Computed values

| crystal | system | theory | remark | result |
|---|---|---|---|---|
| clean monoclinic HfO2(001) | ordered monolayer of the amine C12H27N (R-NH2 → RNH2*, R = dodecyl), surface density 3.79 molecules per nm², 1 in each cell | optB88-vdW on rev-vdW-DF2 geometries | this kind of calculation missed its lab check; such changes were mostly too negative | change in work function on coating (the step in the vacuum level, with no band bending) -2.49 eV |
| bare Cu(111) surface | ordered monolayer of the sulfonic acid C12H26O3S (R-SO3H → RSO3* + ½ H2, R = dodecyl), surface density 5.21 molecules per nm², 2 in each cell | optB88-vdW on rev-vdW-DF2 geometries | this kind of calculation missed its lab check; such changes were mostly too negative; noisy by about 0.05 eV | change in work function on coating -0.45 eV |
| bare α-Al2O3(0001) | ordered monolayer of the alcohol C18H38O (R-OH → RO* + H*, R = octadecyl, H* on a surface anion), 3.41 molecules per nm², 2 per cell | r²SCAN+rVV10 on rev-vdW-DF2 geometries | this kind of calculation missed its lab check; such changes were mostly too negative | change in work function on coating (the step in the vacuum level, with no band bending) 0.33 eV |
| adsorbate-free Cu2O(111) | ordered monolayer of the carboxylic acid C12H24O3 (R-COOH → RCOO* + H*, R = 11-hydroxyundecyl, H* on a surface anion), surface density 4.84 molecules per nm², 3 in each cell | rev-vdW-DF2 | this kind of calculation missed its lab check; such changes were mostly too negative; a non-stoichiometric surface may be more stable; not every molecule is bonded to the surface; protons moved, so the layer isn't quite the equation's product; includes a rearrangement of the surface | change in work function on coating (the step in the vacuum level, with no band bending) -1.02 eV |
| bare W(110) surface | ordered monolayer of the thiol C10H5F17S (R-SH → RS* + ½ H2, R = 1H,1H,2H,2H-perfluorodecyl), surface density 3.54 molecules per nm², 1 in each cell | rev-vdW-DF2 | this kind of calculation missed its lab check; such changes were mostly too negative | change in work function on coating -0.07 eV |
| clean monoclinic WO3(001) | ordered monolayer of the thiol C4H10S (R-SH → RS* + H*, R = butyl, H* on a surface anion), surface density 3.69 molecules per nm², 2 in each cell | optB88-vdW on rev-vdW-DF2 geometries | this kind of calculation missed its lab check; such changes were mostly too negative; protons moved, so the layer isn't quite the equation's product | change in work function on coating (the step in the vacuum level, with no band bending) -1.93 eV |
| bare Ru(0001) surface | ordered monolayer of the thiol C8H18S (R-SH → RS* + ½ H2, R = octyl), surface density 5.29 molecules per nm², 1 in each cell | optB88-vdW on rev-vdW-DF2 geometries | this kind of calculation missed its lab check; such changes were mostly too negative; noisy by about 0.05 eV | change in work function on coating -2.42 eV |
| clean anatase TiO2(101) surface | ordered monolayer of the carboxylic acid C12H24O2 (R-COOH → RCOO* + H*, R = undecyl, H* on a surface anion), surface density 5.17 molecules per nm², 2 in each cell | rev-vdW-DF2 | this kind of calculation missed its lab check; such changes were mostly too negative | change in work function on coating (the step in the vacuum level, with no band bending) -0.87 eV |